formula & space group & case & theory & remark & result \\
\hline
Ga2Al2N3P & R3m, #160 & neutral P_Ga (next to 1 N), 32-atom cell & HSEsol & - & N(E) within ~0.4 eV of E_F 0.010 states/eV per atom \\
Mg3Au & P6_3cm, #185 & In_Au, 1 in 6 & PET-OMat-S (machine-learned potential) & - & energy of substitution 1.43 eV \\
VIr2Zn & P4/mmm, #123 & - & r2SCAN meta-GGA & - & N(E) within ~0.2 eV of E_F 0.721 states/eV per atom; average v_F 5.060 10⁵ m/s \\
InB2P2As & P3m1, #156 & Ge_As, 1 in 4 & DFT (PBEsol) & - & energy of substitution -0.01 eV \\
In2PAs & Pmn2_1, #31 & (100)-oriented surface, 10.6 Å film & HSE06 hybrid DFT & - & avg. NN distance r_NN 2.569 Å; slab thickness between the outermost nuclei 9.178 Å; minimum atomic pair distance r_min 2.510 Å \\
FeCoNi2 & P-3m1, #164 & (11-20)-oriented surface, 3.7 Å film & r²SCAN+rVV10 & - & vacuum work function 4.17 eV \\
HfZrTaSe6 & - & neutral V_Hf in a sheet, 36-atom cell & DFT-LDA & - & N(E) within ~0.4 eV of E_F 0.201 states/eV per atom \\
Hg3Te2Cl2 & I213 & I substituting for Te, 1 in 8 & r²SCAN+D4 & doubtful & energy of substitution 0.82 eV \\
DySI & Pmmn, #59 & atomically thin sheet, 2 layers & rVV10 & not the ground state; doubtful: the cells may be in different spin or electronic states, so their differences needn't come from the stated change & energy of cleavage 0.22 J m-2 \\
Nb2Te & P4/nmm & neutral H interstitial, 24-atom cell & DFT-LDA & - & N(E) within ~0.4 eV of E_F 0.666 states/eV per atom \\
RhZnSb & F-43m, #216 & (110)-oriented surface, 12.8 Å film & r²SCAN+D3(BJ) & - & specific surface energy 1.30 J m-2 \\
SnPt3S4Se4 & Cm, #8 & atomically thin sheet, 1 layer & HSE06+D3(BJ) & - & calculated direct band gap 1.880 eV \\
BaLa2Pt & R-3m & (11-20) surface, 6.3 Å film & DFT (PBEsol) & - & calculated band gap 0.00 eV \\
CoCr2SSe3 & P1, #1 & neutral V_Se (site 2 of 3), 28-atom cell, from the pure elements & HSE06 hybrid DFT & doubtful: it includes the strain energy of another functional's geometry & E_f 2.79 eV \\
ZrCu7Al5 & Cm, #8 & Zn_Al (next to 5 Al, 8 Cu and 1 Zr), 1 in 10 & r²SCAN-L & - & N(E) within ~0.4 eV of E_F 0.310 states/eV per atom \\
Mg2Cd3S3Se2 & R3m, #160 & (11-20)-oriented surface, 4.1 Å film & HSE06 hybrid DFT & - & ionization energy 6.64 eV \\
RbNa2Au3Bi2 & R-3m, #166 & - & HSE06 hybrid DFT & - & formation energy from the elements -0.37 eV/atom \\
YCo2Si2 & I4/mmm, #139 & (100)-oriented surface, 3.8 Å film & r2SCAN meta-GGA & - & N(E) within ~0.2 eV of E_F 0.868 states/eV per atom \\
Ni7Zn3 & C2/m, #12 & (110)-oriented surface, 10.3 Å film & HSE06 hybrid DFT & - & calculated band gap 0.00 eV \\
Hf2TlC & P63/mmc & In substituting for Tl, 1 in 8 & r2SCAN meta-GGA & - & N(E) within ~0.4 eV of E_F 0.242 states/eV per atom \\
SrGa4O7 & C2/c, #15 & - & WC & doubtful: it includes the strain energy of another functional's geometry & formation energy from the elements -2.10 eV/atom \\
ZrTi2SiO8 & Cmmm & neutral Si vacancy, 48-atom cell & EV93 & - & total magnetization of the cell 0.013 μ_B; maximum atom-resolved spin moment 0.002 μ_B \\
Pd4Te5S3 & P3m1, #156 & neutral V_Pd (site 4 of 4), 36-atom cell, from the pure elements & r2SCAN meta-GGA & doubtful: it includes the strain energy of another functional's geometry & E_f 0.96 eV \\
Mo2SeTe3 & P2/m, #10 & atomically thin sheet, 1 layer & r²SCAN+rVV10 & - & energy of cleavage 0.37 J m-2 \\